First-principles data

Calculations on a neutral oxygen vacancy (V_O) (next to 3 Al and 1 Sc) in Al3O6Sc (Cm, monoclinic) (30-atom supercell, elemental reference states) with r²SCAN+D3(BJ) (remark: doubtful: it includes the strain energy of another functional's geometry) yield a ΔEf of 7.18 eV.
With DFT-PBEsol, we obtain for a neutral Al interstitial in rhombohedral Al4C3 (R-3m) (under +1.5% of biaxial strain in the (0001) plane, 49-atom cell, Al-rich) a ΔEf of 3.79 eV.
With WC, we obtain for a neutral copper vacancy (V_Cu) in 2H-copper gallium oxide (biaxially strained by -1% in the (0001) plane, supercell of 32 atoms, pure-element chemical potentials) a ΔEf of 1.31 eV.
With DFT-r2SCAN, we obtain for a neutral sulfur vacancy (V_S) (site 2 of 3) in Ge4S7Se (R3m, rhombohedral) (24-atom supercell, elemental reference states) (remark: doubtful: it includes the strain energy of another functional's geometry) a ΔEf of 1.06 eV.
With DFT-PBEsol, we obtain for neutral interstitial zirconium (Zr_i) in HfO3SZr (Pmm2, orthorhombic) (24-atom supercell, elemental reference states) a ΔEf of 0.24 eV.
With PET-MAD-S 1.6 (machine-learned potential), we obtain for a neutral indium vacancy (V_In) in Ga3In2Sb5 (C2, monoclinic) (30-atom supercell, elemental reference states) a ΔEf of 2.49 eV.
Calculations on a neutral Hf vacancy in HfZrO4 (I41/a) (24-atom cell, from the pure elements) with r²SCAN+rVV10 yield a ΔEf of 17.35 eV.
With PW91, we obtain for a neutral tungsten-on-molybdenum antisite defect (W_Mo) in MoO6W (P4cc, tetragonal) (32-atom supercell, elemental reference states) (remark: doubtful: it includes the strain energy of another functional's geometry) a ΔEf of -0.97 eV.
With PET-OMAD-S (machine-learned potential), we obtain for a neutral selenium vacancy (V_Se) (next to 3 Pb and 3 Sn) in PbSe3SnZn (P3m1, trigonal) (24-atom supercell, elemental reference states) (remark: doubtful: it includes the strain energy of another functional's geometry) a ΔEf of 1.96 eV.
Calculations on a neutral silicon vacancy (V_Si) (site 5 of 5) in C6Si5Sn (P3m1, trigonal) (36-atom supercell, elemental reference states) with DFT-PBEsol (remark: doubtful: it includes the strain energy of another functional's geometry) yield a ΔEf of 7.39 eV.
Calculations on a neutral lutetium-on-indium antisite defect (Lu_In) in Au2InLu (Fm-3m, cubic) (32-atom supercell, elemental reference states) with MACE-MPA-0 (machine-learned potential) yield a ΔEf of -0.68 eV.
Calculations on a neutral N interstitial in rock-salt InN (Fm-3m) (32-atom cell, N-rich) with SevenNet-l3i5 (machine-learned potential) yield a ΔEf of 1.67 eV.
With WC, we obtain for a neutral tin vacancy (V_Sn) (site 2 of 3) in Ge4SiSn3 (Cm, monoclinic) (32-atom supercell, elemental reference states) (remark: doubtful: it includes the strain energy of another functional's geometry) a ΔEf of 1.73 eV.
With DFT-PBE, we obtain for a neutral zinc vacancy (V_Zn) (site 1 of 2) in MgO6Zn5 (P31m, trigonal) (36-atom supercell, elemental reference states) a ΔEf of 5.40 eV.
With DFT-r2SCAN, we obtain for a neutral oxygen vacancy (V_O) (site 3 of 6) in AlGaMg3O6 (R3m, rhombohedral) (44-atom supercell, elemental reference states) a ΔEf of 6.31 eV.
With RPBE, we obtain for a neutral titanium-on-bromine antisite defect (Ti_Br) in BrClTi (P4/nmm, tetragonal) (24-atom supercell, elemental reference states) (remark: doubtful: it includes the strain energy of another functional's geometry) a ΔEf of 3.88 eV.
Calculations on a neutral N vacancy (next to 3 Al and 3 Sc) in ScInAlN3 (P3m1) (24-atom cell, from the pure elements) with MACE-MPA-0 (machine-learned potential) yield a ΔEf of 3.71 eV.
Calculations on a neutral sodium-on-indium antisite defect (Na_In) in AgIn2Na3 (Fd-3m, cubic) (24-atom supercell, elemental reference states) with SevenNet-0 (machine-learned potential) yield a ΔEf of 0.51 eV.
With SevenNet-l3i5 (machine-learned potential), we obtain for a neutral aluminum vacancy (V_Al) (site 1 of 3) in Al2Ti (Cmmm, orthorhombic) (supercell size: 36 atoms, chemical potential limit: Ti-rich) a ΔEf of 1.03 eV.
With DFT-PBEsol, we obtain for a neutral sulfur vacancy (V_S) in OSSn (P2_13, cubic) (24-atom supercell, elemental reference states) a ΔEf of 1.15 eV.
Calculations on a neutral selenium vacancy (V_Se) in a sheet of GeSSe (supercell of 36 atoms at an in-plane biaxial strain of -1%, chemical potentials of the pure elements) with DFT-r2SCAN (remark: doubtful: it includes the strain energy of another functional's geometry) yield a ΔEf of 0.11 eV.
Calculations on a neutral oxygen vacancy (V_O) (site 4 of 6) in CdO3Zn2 (P3m1, trigonal) (36-atom supercell, elemental reference states) with MACE-MPA-0+D3(BJ) (machine-learned potential) yield a ΔEf of 3.92 eV.
With DFT-PBEsol, we obtain for a neutral gallium vacancy (V_Ga) (site 2 of 2) in AlGa2In3N6 (Cm, monoclinic) (36-atom supercell, elemental reference states) a ΔEf of 7.38 eV.
With DFT-PBE, we obtain for a neutral platinum-on-silicon antisite defect (Pt_Si) in HfPtSi (Pnma, orthorhombic) (24-atom supercell, elemental reference states) a ΔEf of 1.25 eV.
Calculations on a neutral lithium interstitial (Li_i) in Lu2NbO8V (I-4, tetragonal) (24-atom supercell, elemental reference states) with RPBE (remark: doubtful: it includes the strain energy of another functional's geometry) yield a ΔEf of 0.11 eV.
With DFT-PBEsol, we obtain for a neutral O interstitial in MgCo4O8 (R3m) (26-atom cell, from the pure elements) a ΔEf of 1.42 eV.
With PET-OMat-S+D3(BJ) (machine-learned potential), we obtain for a neutral S vacancy (site 3 of 4) in HfZrS4 (P-3m1) (36-atom cell, from the pure elements) a ΔEf of 3.31 eV.
Calculations on a neutral titanium vacancy (V_Ti) in C54 titanium digermanide (Fddd, orthorhombic) (supercell size: 36 atoms, chemical potential limit: Ge-rich) with MACE-MPA-0 (machine-learned potential) yield a ΔEf of 1.30 eV.
With DFT-PBEsol, we obtain for a neutral germanium-on-silicon antisite defect (Ge_Si) (site 1 of 2) in GeO4Si (Pmmm, orthorhombic) (36-atom supercell, elemental reference states) (remark: doubtful) a ΔEf of 2.99 eV.
With DFT-PBE, we obtain for a neutral scandium vacancy (V_Sc) (12-fold site) in As2BSc (Cm, monoclinic) (36-atom supercell, elemental reference states) a ΔEf of 3.37 eV.
Calculations on a neutral niobium vacancy (V_Nb) (site 2 of 2) in Al9Nb3Ti4 (P4/mmm, tetragonal) (32-atom supercell, elemental reference states) with DFT (LDA) (remark: doubtful: it includes the strain energy of another functional's geometry) yield a ΔEf of 1.97 eV.
With vdW-DF-C09, we obtain for a neutral germanium-on-magnesium antisite defect (Ge_Mg) in antifluorite magnesium germanide (supercell size: 24 atoms, chemical potential limit: Mg-rich) a ΔEf of 2.05 eV.